DFT results

compound & case & method & remark & mean cation Bader charge in cation plane 7 [e] & mean cation Bader charge in cation plane 8 [e] \\
\hline
MFM capacitor at V = 0 (film: Pca21 Hf0.5Zr0.5O2 (001), both electrodes: TiN (111) with Ti termination) & 8 cation planes thick, ordered alloy, rock-salt TiN strained to fit the film, single domain, polarization counted from cubic fluorite, with Sn in place of all the outermost cations at its top interface, polarized toward the top interface, planes counted from the interface that the polarization points away from & r2SCAN+rVV10 & not checked against measurements; an interface reacted & 2.65 & 1.11 \\
a shorted capacitor of wurtzite Zn0.67Mg0.33O (0001) between N-ended VN(111) electrodes & 8 cation planes thick, ordered alloy with zigzag chains of the rarer cation, rock-salt VN strained to fit the film, abrupt single-domain model, planes counted from the interface that the polarization points away from & r2SCAN+rVV10 & not checked against measurements; an electrode reconstructed & 1.41 & 1.42 \\